{"compound": "tetragonal NiIn3 intermetallic", "space_group": "No. 136", "method": "DFT-LDA", "remark": "doubtful: it includes the strain energy of another functional's geometry", "E_f [eV per atom]": -0.02}
{"compound": "rhombohedral CdIn4P4S", "space_group": "No. 160", "system": "germanium at the indium position (site 4 of 4), site fraction 1/16", "method": "DFT-LDA", "remark": "doubtful: it includes the strain energy of another functional's geometry", "substitution energy E_sub [eV]": 1.07}
{"compound": "tetragonal UPS", "space_group": "No. 129", "experiment": "ordered moment 1.6 μB (ZrSiS type, for U)", "method": "DFT-LDA", "average DOS within approximately ±0.4 eV of the Fermi level [states/eV per atom]": 1.686, "spin polarisation near the Fermi level [%]": 46.45, "maximum site-projected spin moment [μ_B]": 1.449}
{"compound": "monoclinic TiMoGe4 (titanium molybdenum germanide)", "space_group": "No. 12", "system": "neutral missing germanium atom (next to 5 Ge, 3 Mo and 2 Ti), 36-atom supercell", "method": "SOGGA", "average DOS within approximately ±0.4 eV of the Fermi level [states/eV per atom]": 0.507}
{"compound": "BaSrPtSi", "system": "(11-20) film, about 11 Å thick (on the ordered crystal's own axes), with K for the outermost Ba", "method": "DFT (PBEsol)", "average DOS within approximately ±0.2 eV of the Fermi level [states/eV per atom]": 0.756}
{"compound": "tetragonal Ba3Mg2Zn intermetallic", "space_group": "No. 123", "method": "vdW-DF2", "average DOS within approximately ±0.2 eV of the Fermi level [states/eV per atom]": 0.927}
{"compound": "Ca2Al2O5", "space_group": "Ima2", "system": "P substituting for O (site 3 of 3), 1 in 20", "method": "evGW0@r2SCAN", "calculated highest occupied to lowest unoccupied eigenvalue gap [eV]": 2.760}
{"compound": "SnTe2", "space_group": "P-3m1", "system": "(0001) surface, 11.3 Å film", "method": "rev-vdW-DF2", "average DOS within approximately ±0.2 eV of the Fermi level [states/eV per atom]": 0.543}
{"compound": "orthorhombic Ta3Pd intermetallic", "space_group": "No. 65", "system": "(100) surface plane, film 10.3 angstroms in thickness", "method": "HSE06 hybrid DFT", "E_vac − EF [eV]": 4.02}
{"compound": "tetragonal TaRh2Al intermetallic", "space_group": "No. 139", "system": "(100) surface plane, film 6.1 angstroms in thickness", "method": "r2SCAN meta-GGA", "calculated bandgap energy [eV]": 0.00}
{"compound": "orthorhombic Y6Zn5Sn intermetallic", "space_group": "No. 71", "method": "DFT (PBEsol)", "cell parameter a [Å]": 5.022, "cell length b [Å]": 7.119, "cell length c [Å]": 15.10}
{"compound": "In5As2Sb3", "space_group": "C2/m", "system": "neutral Sb-on-In antisite (site 3 of 3), 30-atom cell", "method": "DFT (PBEsol)", "average DOS within approximately ±0.4 eV of the Fermi level [states/eV per atom]": 0.499}
{"compound": "CsSbF4", "space_group": "C2", "system": "(100) surface, 11.3 Å film", "method": "HSE06 hybrid DFT", "E_surf [J/m^2]": 0.09}
{"compound": "tetragonal Mg4Sc5Al intermetallic", "space_group": "No. 123", "system": "(110) surface plane, film 5.0 angstroms in thickness", "method": "HISS", "remark": "doubtful: it includes the strain energy of another functional's geometry", "E_surf [J/m^2]": 1.17}
{"compound": "Mn2Co3Si", "space_group": "Cmmm", "method": "DFT (PBEsol)", "volume per atom [Å3/atom]": 10.9}
{"compound": "orthorhombic Ca2GeP2", "space_group": "No. 36", "system": "neutral phosphorus self-interstitial, 30-atom cell, chemical potentials of the pure elements", "method": "DFT (PBEsol)", "defect formation enthalpy ΔHf [eV]": 1.20}